First-principles data

- orthorhombic Hg₂SeTe in No. 43: r²SCAN unit-cell edge length a 9.038 Å, b lattice parameter 9.040 Å, c lattice constant 12.74 Å, ρ 7.755 g/cc, mean nearest-neighbour (NN) spacing 2.731 Å, Se–neighbour distance averaged over the 4 closest atoms 2.698 Å
- tetragonal ZrNbMn₂(1 1 0) slab in No. 123, film thickness 8.7 Å: PBEsol calculated E_g 0.00 eV
- BaPd4B in Pnma, Au substituting for Pd (11-fold site), 1 in 16: MS-B86bl DOS within ~0.4 eV of E_F 0.303 states/eV per atom
- tetragonal BaMgPt₂In in No. 119, indium-site germanium (Ge_{In}), 1-in-5 replacement: optPBE-vdW DOS within ~0.4 eV of E_F 0.482 states/eV per atom
- rhombohedral NiCu(101̄1) slab in No. 166, film thickness 6.4 Å: LDA (remark: doubtful: it includes the strain energy of another functional's geometry) surface energy σ 2.81 J/m2
- Zr2Rh2In in P4/mbm: PET-OMat-S (machine-learned potential) B_0 140 GPa
- hexagonal Mn₅Ni(101̄0) slab in No. 189, film thickness 11.1 Å: PBEsol (remark: doubtful) surface energy σ 3.29 J/m2
- cubic FeRhPdZn(1 1 0) slab in No. 216, film thickness 6.3 Å: PBEsol surface energy σ 1.90 J/m2